First-principles data

formula; case; method; remark; quadrupole coupling C_Q of ⁶⁷Zn [MHz]; field-gradient asymmetry η
amorphous InGaZnO4; "Zn atom (bonded to 5 O; 2.49 Å from the defect) at interstitial H (charge -1; as a hydroxyl; nearest metals Zn at 2.4 Å, Zn at 2.5 Å, Ga at 2.5 Å, Ga at 2.5 Å and In at 2.8 Å)"; r2SCAN; "such values missed their lab check; a learned potential made the glass; metals trap two of the electrons, and in HSE06 such forms are almost never as stable as charge +1"; -17.0; 0.33